First-principles data

In experiments on HgTe (F-43m), the longitudinal speed of sound is 2.76 km/s (298 K) and the Debye temperature is 142 K (sphalerite, 0 K). Within r²SCAN+rVV10, zinc-blende HgTe is found to have a K/G of 3.26, a longitudinal acoustic velocity of 2.79 km/s, a transverse speed of sound of 1.30 km/s, a Debye sound velocity v_D of 1.46 km/s, a Debye temp. of 134 K and a theoretical minimum κ_L of 0.28 W/mK.